First-principles data

CoCu2 in P-3m1, (11-20) surface, 5.0 Å film by GGA-PBEsol -> magnetization M 0.6 Bohr magnetons per atom
Ni in Fm-3m, (111) surface, 8.0 Å film by DFT-LDA -> magnetization M 0.7 Bohr magnetons per atom
CoW in P-6m2, hexagonal, (11-20) slab, thickness t = 6.7 Å by GGA-PBEsol -> magnetization M 0.2 Bohr magnetons per atom
K2RhF6 in P-3m1 by r2SCAN meta-GGA -> magnetization M 0.1 Bohr magnetons per atom
Cr2IBr5, sheet by vdW-DF2 -> magnetization M 0.8 Bohr magnetons per atom
CuCo in P-6m2, hexagonal by GGA-PBEsol -> magnetization M 0.8 Bohr magnetons per atom
Fe2SrAs2 in I4/mmm, tetragonal, (101) slab, thickness t = 11.3 Å by r2SCAN meta-GGA -> magnetization M 1.1 Bohr magnetons per atom
beta-Co, (001) slab, thickness t = 3.5 Å by vdW-DF-cx -> magnetization M 1.8 Bohr magnetons per atom
CoMnVTi in P4mm, tetragonal by GGA-PBEsol -> magnetization M 0.2 Bohr magnetons per atom
Co3Ti3SiGe2 in P-6, hexagonal by DFT-LDA -> magnetization M 0.0 Bohr magnetons per atom
Co6VTiN2 in Fm-3m, cubic by DFT-LDA -> magnetization M 0.6 Bohr magnetons per atom
NiPtCoRu in P4mm, tetragonal, (110) slab, thickness t = 7.4 Å by r2SCAN meta-GGA -> magnetization M 0.8 Bohr magnetons per atom
Na4MnNiCl8 in P2/m by r2SCAN meta-GGA -> magnetization M 0.5 Bohr magnetons per atom
NiFe5 in R-3m, rhombohedral, (11-20) slab, thickness t = 3.9 Å by GGA-PBE -> magnetization M 2.5 Bohr magnetons per atom
PdCoFe2 in Cmcm, orthorhombic, (001) slab, thickness t = 6.1 Å by GGA-PBEsol -> magnetization M 2.0 Bohr magnetons per atom
Suzuki phase MnNa6Cl8 by RPBE -> magnetization M 0.3 Bohr magnetons per atom
Fe2Mn in Fmmm, orthorhombic, (001) slab, thickness t = 18.1 Å by r2SCAN meta-GGA (remark: doubtful) -> magnetization M 2.1 Bohr magnetons per atom
CsTiBr3 in P63/mmc by DFT-LDA -> magnetization M 0.3 Bohr magnetons per atom
FeCo, thin film exposing the (010) face, parent-cubic {110} orientation, thickness of about 10 Å, with replacement of the outermost iron by ruthenium by PW91 -> magnetization M 1.8 Bohr magnetons per atom
VBiP2Br2 in Pm, monoclinic, 2D sheet, 1-layer by r2SCAN meta-GGA -> magnetization M 0.0 Bohr magnetons per atom
MoPO5 in P4/n, tetragonal by GGA-PBEsol -> magnetization M 0.1 Bohr magnetons per atom
CoPd in P-3m1, (10-10) surface, 6.8 Å film by vdW-DF2 -> magnetization M 1.1 Bohr magnetons per atom
CoTiGe in P31m, trigonal by DFT-LDA -> magnetization M 0.0 Bohr magnetons per atom
NiO in Fm-3m by DFT-LDA -> magnetization M 0.0 Bohr magnetons per atom
CuPt2Co in Pmmm, orthorhombic, (110) slab, thickness t = 6.5 Å by r2SCAN meta-GGA -> magnetization M 0.7 Bohr magnetons per atom
FeMnV2 in P4/mmm, tetragonal, (110) slab, thickness t = 4.0 Å by GGA-PBEsol -> magnetization M 0.1 Bohr magnetons per atom
NiPS3 in C2/m, monoclinic, 2D sheet, 2L by r2SCAN+rVV10 (remark: not the ground state) -> magnetization M 0.4 Bohr magnetons per atom
Fe3Co in Pmma, (100) surface, 4.0 Å film by DFT-LDA -> magnetization M 2.4 Bohr magnetons per atom
SnVS4 in C2/m, monoclinic, 2D sheet, 1-layer by PW91 -> magnetization M 0.1 Bohr magnetons per atom
MgP2TiS6 in C2, monoclinic, 2D sheet, 1-layer by PBE+rVV10L (remark: not the ground state; doubtful: the smearing may have much effect on the result) -> magnetization M 0.2 Bohr magnetons per atom
HfMn3Fe3Si4Ge2 in P1 by DFT-LDA (remark: not the ground state) -> magnetization M 0.6 Bohr magnetons per atom
CeAsS in P4/nmm, tetragonal by GGA-PBE -> magnetization M 0.2 Bohr magnetons per atom